Simulation summary

Crystal, Symmetry, Method, Result
monoclinic CoNi5Br12, C2/m, r2SCAN+U+rVV10, electron mass (along a) 3.3 m_e; electron mass (along b) 3.3 m_e
orthorhombic Cs2SiP2, Ibam, r2SCAN+rVV10, electron mass (along c) 0.71 m_e; electron mass (along b) 0.73 m_e; electron mass (along a) 0.77 m_e